DFT results

We ran DFT-PBE on the δ′-dititanium nitride (110) surface (thickness t = 7.3 Å) (remark: doubtful: it includes the strain energy of another functional's geometry) and found that its γ_surf is 2.74 J/m².